Simulation summary

PBEsol gives a (110) thin film of indium monotelluride (around 13 angstroms thick, outermost indium swapped out for mercury) a near-Fermi-level density of states (DOS, window half-width ≈ 0.2 eV) of 0.301 states/eV per atom.